Sb4Te (space group R-3m) by r2SCAN+D4 → average volume per atom 32 Å^3/atom
titanium oxynitrate (space group P3_1) by r2SCAN+U+rVV10 → magnetization M 0.0 μB per atom
Y7Ga16Sb (space group P6/mmm), dilute Sb solute by r²SCAN → impurity solution enthalpy -0.32 eV, E_sol(dopant) at the solubility limit 0.99 eV, change in supercell volume induced by a single dopant atom 8.4 Å^3, binding energy of the impurity-vacancy pair 1.18 eV
ZnAl6As4Se4 (space group F-43m), substitutional beryllium impurity at the aluminum site by a hydrogen-like model (on r2SCAN+rVV10's band mass) (remark: a hydrogen-like estimate) → dopant acceptor ionization energy EA − EV 0.10 eV, trap depth of the deepest defect level, relative to the nearest band edge 0.10 eV
AgPd7O12(100) slab (space group P2/m) by RPBE → OH adsorption energy using the revised PBE functional of Hammer, Hansen and Nørskov 0.96 eV, OOH adsorption energy using the revised PBE functional of Hammer, Hansen and Nørskov 4.01 eV, ΔE_OH* − ΔE_OOH* calculated with RPBE -3.05 eV
Cu2MgGeO4 (space group Pc) by r²SCAN → ΔHf -1.5 eV per atom
Li3Ta8Ir8Al3Sn3Ge2(10-11) slab (space group R3m) by r²SCAN (remark: may be polar) → surface formation energy 2.0 J/m2
Sc3TlSb2Te2 (space group R-3m) by r²SCAN → magnetization M 0.0 μB per atom
Ca2NiV2O9 (space group P-1) by r2SCAN+U (remark: the magnetic order is undecided) → magnetization M 0.1 μB per atom
AcWN3 (space group P4_1), spin polarisation off by HSE06 → theoretical energy gap 1.5 eV
Lu2Te3 (space group R-3m), (0001) surface by r²SCAN → IP 6.0 eV
Ca2AuBi (space group P2_1/m) by r²SCAN → average volume per atom 29 Å^3/atom
CaThTe2 (space group P4/mmm) by HSE06 → theoretical energy gap 0.0 eV
Rb2NaLiCa4I12 (space group P2_1/c) by r2SCAN+rVV10 → compression modulus 18 GPa
LaTa3O9(001) slab (space group Pnma) by r²SCAN → surface formation energy 1.0 J/m2
Co4Ga3Ge(110) slab (space group Im-3m) by RPBE → energy of hydrogen adsorption with the revised Perdew–Burke–Ernzerhof (RPBE) functional -0.24 eV